Simulation summary

According to r2SCAN+SOC, V2IrRh (Cmmm) (m/n superlattice, m = 1, n = 1) has an electronic DOS in a window of about ±0.4 eV centered on the Fermi energy of 0.686 states/eV per atom.